Calculated properties

According to DFT-r2SCAN, Y$_2$Pd$_4$InSn$_3$ in P-4m2 has a lightness in the CIE L*a*b* color space of 75, a CIE a* of 4, a colour coordinate b* of 10 and a CIELAB chroma C* of 11. At the DFT-HSE06 level, Na$_2$MgHfTe$_4$ in P2/m shows a computed minimum direct band gap of 0.89 eV, a bandgap calculated with spin–orbit coupling (SOC) of 0.58 eV and a computed minimum direct band gap with spin-orbit coupling of 0.58 eV. According to DFT-r2SCAN, Sc6Zn2CO in Fm-3m has a reflectivity at 450 nm of 49 %, a reflectivity at 550 nm of 48 %, a reflectivity at 633 nm of 49 % and a reflectivity at 650 nm of 53 %. According to DFT-r2SCAN, CaEuCd$_2$Pb$_2$ in P3m1 has a magnetic moment per atom of 0.00 μ_B/atom.